{"compound": "Ta2TiN3", "space_group": "P63/mmc", "method": "PET-MAD-S 1.6 (machine-learned potential)", "E_f [eV per atom]": -1.32}